Simulation summary

GGA-PBEsol run on Ba₂YZrO₆ (C2/m) finished: θ_D from elastic constants = 398.9 K
PET-OMat-S (machine-learned potential) run on Sr₄MnPdO₆ (C2/m) finished: θ_D from elastic constants = 413.9 K